DFT results

We ran r2SCAN meta-GGA on tetragonal Cu2MnAlSe4 [I-42m, tetragonal] and found that its avg. Bader vol. (Cu) is 14.9 Å3, its avg. Bader vol. (Mn) is 14.7 Å3, its avg. Bader vol. (Al) is 6.5 Å3 and its avg. Bader vol. (Se) is 31.3 Å3.